First-principles data

Formula	Symmetry	Method	Remark	Energy of mixing ΔE_mix (reference states: FrLiHgSe₂ and FrLiHgTe₂, both in space group I4̄m2) [meV per atom]
FrLiHgTeSe	C222₁	HSE06 hybrid DFT	doubtful: it includes the strain energy of another functional's geometry	7.092